{"formula": "HfZrN₂", "sg": "P6₃/mmc", "case": "(101̄0) face", "xc": "r2SCAN", "E_vac − EF [eV]": 3.12}
{"formula": "Ba₅In₄Sb₆", "sg": "Pmmn", "xc": "HSE06", "theoretical Eg [eV]": 0.74}
{"formula": "Ti6IrNbO16", "sg": "C2/m", "xc": "r2SCAN", "mean atomic volume [Å³/atom]": 10.6}
{"formula": "LiGe2SbTe4", "sg": "R3m", "case": "(0001) surface", "xc": "r2SCAN+rVV10", "surface energy per unit area [J/m^2]": 0.39}
{"formula": "CdMoSeO₆", "sg": "P2₁2₁2", "xc": "r2SCAN+rVV10", "theoretical Eg [eV]": 3.42}
{"formula": "Cu₂BeSiSe₄", "sg": "Pc", "xc": "r2SCAN", "pressure coefficient of the highest zone-center phonon frequency [cm⁻¹ per GPa]": 9.84, "mode Grüneisen parameter γi for the highest zone-centre optical mode": 1.48, "pressure slope dν/dP of the highest-wavenumber Raman band [cm⁻¹ per GPa]": 9.84, "minimum Grüneisen parameter of zone-center modes above 50 cm⁻¹": -0.64, "B (hydrostatic compression) [GPa]": 75, "maximum zone-center phonon frequency without the nonanalytic correction [cm-1]": 500}
{"formula": "HfTi5GaBiH2", "sg": "P4/mmm", "case": "(112) surface", "xc": "PBEsol", "E_vac − EF [eV]": 4.26}
{"formula": "MoO2", "sg": "Pnma", "xc": "r2SCAN", "magnetization M [μB/atom]": 0.00}
{"formula": "Ta3S4", "sg": "P63/m", "xc": "r2SCAN", "intermediate principal plasma energy normalized to the largest": 0.30, "fraction of incident solar radiation absorbed by a flat surface [%]": 57, "luminous transmittance in daylight (10 nm film) [%]": 32, "plasmonic quality factor −ε1/ε2 at 633 nm": 0.00, "R at 633 nm [%]": 44, "polarization-dependent reflectance difference (633 nm) [points]": 9}
{"formula": "Ta5Nb2", "sg": "P6/mmm", "case": "(11-22) surface", "xc": "r2SCAN", "surface energy per unit area [J/m^2]": 2.48}
{"formula": "(ClF₂)(PF₆)", "sg": "P1̄", "case": "(101) face", "xc": "r2SCAN+rVV10", "remark": "may be polar", "surface energy per unit area [J/m^2]": 0.33}
{"formula": "Ag₃CuO₆", "sg": "P1", "xc": "r2SCAN+U", "bulk modulus K [GPa]": 99}
{"formula": "Mg₂GaSbN₄", "sg": "Pmn2₁", "xc": "r2SCAN", "mean atomic volume [Å³/atom]": 12.8}
{"formula": "BaLaY₃Si₃O₁₃", "sg": "P2₁", "xc": "HSE06", "κL along the highest-κL direction (HSE06, 300 K) [W/m·K]": 1.46}
{"formula": "Rb₂TeS₂", "sg": "Cmc2₁", "xc": "r2SCAN+rVV10", "pressure coefficient of the mean refractive index [10⁻³ per GPa]": 94.45, "max. stress optical coefficient (SOC) [per TPa]": 86.7, "maximum M2 (longitudinal acoustic mode) [10⁻¹⁵ s³/kg]": 327.34, "maximum Brillouin figure of merit n⁷p²/(ρv) [10⁻⁹ m² s/kg]": 8073.3}
{"formula": "Ag₃Zn₅Al₃", "sg": "P3m1", "xc": "r2SCAN", "formation energy [eV per atom]": -0.01}
{"formula": "La₃Cu₂O₆", "sg": "I4/mmm", "xc": "r2SCAN", "formation energy [eV per atom]": -2.72}
{"formula": "ZnGa₂SnN₄", "sg": "I4̄", "xc": "r2SCAN", "mean atomic volume [Å³/atom]": 12.4}
{"formula": "HgNiO₂", "sg": "R3̄m", "case": "temperature: 300, mass of: Hg, mass: 23.0", "xc": "Boltzmann equation in r2SCAN+U, with Hg's mass set to 23", "remark": "without scattering by spins", "average lattice thermal conductivity at 300 K (BTE, r2SCAN+U) with the atomic mass of one element changed [W/m·K]": 24.09, "largest eigenvalue of the κl tensor at 300 K (Peierls–Boltzmann equation, r2SCAN+U, mass of one species rescaled) [W/m·K]": 28.31, "minimum over directions of the lattice thermal conductivity κl at 300 K from r2SCAN+U Boltzmann transport with mass substitution on one element [W/m·K]": 21.98, "ratio of highest to lowest directional lattice thermal conductivity at 300 K from the Boltzmann transport equation with r2SCAN+U and a modified atomic mass for one element": 1.29, "average isotopically pure lattice thermal conductivity at 300 K (BTE, r2SCAN+U, atomic mass of one element modified) [W/m·K]": 24.53, "a-axis lattice thermal conductivity at 300 K (BTE, r2SCAN+U, atomic mass of one element modified) [W/m·K]": 21.98}
{"formula": "HgZnTe₂", "sg": "Pna2₁", "xc": "derived from AMSET without the carriers' screening of phonons (r2SCAN's bands fitted to HSE06's, with spin-orbit coupling), and from the phonons' Boltzmann equation (r2SCAN)", "maximum p-type thermoelectric figure of merit at 900 K (κL scaled from 300 K)": 1.60}
{"formula": "MnMo₂O₄", "sg": "Fd3̄m", "xc": "r2SCAN+U", "mean atomic volume [Å³/atom]": 12.5}
{"formula": "La₂CuSiSe", "sg": "P6₃/mmc", "case": "spin-orbit: if heavy", "xc": "phonons alone in r2SCAN, at 300 K", "phonon-limited electrical resistivity at 300 K (r2SCAN, including any spin-orbit correction) [μΩ·cm]": 55.04, "electron mean free path λ at 300 K (r2SCAN, with any SOC correction) [nm]": 5.1}
{"formula": "Sc₂H₂S", "sg": "P6₃/mmc", "xc": "phonons alone in r2SCAN, at 300 K", "r2SCAN electron mean free path at 300 K [nm]": 10.2}
{"formula": "SrCrF₅", "sg": "C2/c", "case": "temperature: 300", "xc": "HSE06", "remark": "without scattering by spins", "lattice thermal conductivity along the most conductive direction at 300 K from the Boltzmann transport equation with HSE06 [W/m·K]": 3.25, "orientation-averaged phonon thermal conductivity at 300 K excluding phonon-isotope scattering (BTE with the HSE06 hybrid functional) [W/m·K]": 2.73, "lattice thermal conductivity along the a axis at 300 K from the Boltzmann transport equation with HSE06 [W/m·K]": 3.25, "lattice contribution to the thermal conductivity along b at 300 K (Boltzmann transport, HSE06 hybrid functional) [W/m·K]": 1.90, "κL,c (300 K, BTE, HSE06) [W/m·K]": 3.07}